Calculated properties

ScInLa2Se6 [Pm] by OFR2 (remark: doubtful: it includes the strain energy of another functional's geometry) => excess enthalpy over a mechanical mixture of P21/m ScLaSe₃ and P21/m InLaSe₃ 22.5 meV atom⁻¹